Calculated properties

formula; space group; case; method; remark; result
monoclinic HfO2(-111) hydroxylated to 2.3 bridged and 2.3 terminal OH groups/nm²; -; "P atom (in C4H10O3P; bonded to 3 O and C) of reacted BuPO3H2 (split into C4H10O3P (on Hf) and H (on O)), coverage 0.76 per nm²"; r2SCAN on r2SCAN+rVV10 geometries; other products may be lower; "ground-state QTAIM charge of P 3.52 e; atoms-in-molecules (AIM) charge on P with the core vacancy present and its charge counted 2.83 e; change in adsorbate Bader electron population from the ground state to the core-hole state (overestimates electron transfer) 0.18"
SiC; P63mc; P on C's site at the quadruple Shockley stacking fault (4,4) on (0001), 4H polytype, Zhdanov numbers counted towards the Si face, charge +1; r2SCAN (VASP); -; "Bader charge of P at the site nearest the fault plane -2.0 e; distance from P on the site closest to the fault plane to its nearest Si neighbor 2.140 Å; off-site shift Δr(P) at the site closest to the fault 0.00 Å; phosphorus Bader net charge away from the fault (bulk-like site) -2.1 e; shortest nearest-neighbour distance d(P–Si) at a site remote from the fault 2.143 Å; P off-site displacement (far from the fault plane) 0.03 Å"
AlN; P6_3mc; substitutional P solute on the N site at the (0001) deformation fault (I2), charge 0; DFT-r2SCAN; -; "Bader charge of P at the site nearest the fault plane -2.35 e; dNN(P), site closest to fault plane 2.184 Å; phosphorus Bader net charge away from the fault (bulk-like site) -2.37 e; shortest interatomic distance to P at a site far from the fault 2.182 Å; relaxation volume far from the fault 15.4 Å3"
corundum (Al2O3); -; P replacing Al (P_Al), charge 0, atom: P with 3 O at 1.73 Å, part of the defect; DFT-r2SCAN; -; P Bader charge q (ground state) 2.13 e
Rh; Fm-3m; P_Rh at the ISF on the (111) plane; DFT-r2SCAN; -; "Bader charge of P at the site nearest the fault plane -0.07 e; dNN(P), site closest to fault plane 2.474 Å; phosphorus Bader net charge away from the fault (bulk-like site) -0.10 e; shortest interatomic distance to P at a site far from the fault 2.662 Å; relaxation volume far from the fault -1.7 Å3"
InP; -; vacancy–H defect pair (V_P–H_i), charge +2, atom: P with 4 In at 2.51 to 2.60 Å, 4.2 Å from the defect; DFT-r2SCAN; -; "P Bader charge q (ground state) -0.81 e; Δq_Bader(P) relative to the pristine bulk 0.01 e"
Si(100)-(2×1), with one H on each dimer atom; -; "P atom (in Cl2P; bonded to 2 Cl, and to Si of the surface) of reacted PCl3 (split into Cl2P (on Si) and Cl (on Si)), coverage 0.85 per nm²"; r2SCAN on r2SCAN+rVV10 geometries; other products may be lower; ground-state QTAIM charge of P 0.57 e
NiSi; Pnma; phosphorus trapped by the silicon vacancy, P next to 6 Ni and 2 Si; DFT-r2SCAN; -; "Bader charge on P -0.30 e; phosphorus atomic volume V from Bader partitioning 13.9 Å3"